Computed values

We ran rev-vdW-DF2 on W₂SSe₃ (P3m1, #156) and found that its configurational energy relative to the ordered P-3m1 structure containing 20% unlike pairs is -0.898 meV/atom.
When Mo₂SeTe₃ (P3m1, #156) (P3m1-ordered, unlike-pair fraction 20%) is calculated with rev-vdW-DF2, the configurational energy relative to the ordered P-3m1 structure containing 20% unlike pairs is -1.216 meV/atom.
We ran r2SCAN on W₂S₃Se (P-3m1, #164) (P-3m1-ordered, unlike-pair fraction 5%) (remark: doubtful: it includes the strain energy of another functional's geometry) and found that its configurational energy relative to the ordered P-3m1 structure containing 20% unlike pairs is 0.031 meV/atom.